GePtTe [P213, cubic] by r2SCAN+rVV10 -> volume 20.6 Å³ per atom